DFT results

a-InGaZnO4 model prepared by cooling at 270 K/ps, O atom (bonded to 2 In and 1 Ga; 3.61 Å from the defect) at interstitial H (charge -1; as H on metal; nearest metals Zn at 1.7 Å, In at 1.8 Å, Zn at 2.9 Å, Ga at 3.2 Å and In at 3.4 Å) by DFT (r2SCAN) (remark: such values missed their lab check; a learned potential made the glass; usually not the lowest form at this charge; includes a lasting rearrangement of the glass) -> NQCC C_Q for ¹⁷O 5.38 MHz, η (EFG) 0.36